Simulation summary

SnGe (#8), neutral interstitial hydrogen atom, supercell size: 36 atoms, chemical potential limit: Ge-rich | DFT (LDA) | formation enthalpy 1.0 eV
Ca2ZnGa7 (P-4m2), neutral C interstitial, 30-atom cell, from the pure elements | DFT-PBEsol | formation enthalpy 2.7 eV